Calculations on a pair made of a substitutional yttrium impurity at the hafnium site and a substitutional tantalum impurity at the hafnium site (Y(Hf)–Ta(Hf)) in polar orthorhombic HfO2 (Pca21) (charge +1, spin 1/2, about C1 symmetry, nucleus: Hf with 7 O at 2.08 to 2.25 Å, 2.11 Å from the atom with the most spin) with hybrid DFT (HSE06) (remark: the electron may be partly the host's own; the isotropic part lacks core polarization) yield a smallest-magnitude principal value of the ¹⁷⁷Hf hyperfine tensor of -18.3 MHz, a ¹⁷⁷Hf principal hyperfine coupling constant (middle by magnitude) of -18.6 MHz and a ¹⁷⁷Hf HFC principal value A_ii (greatest in magnitude) of -20.4 MHz.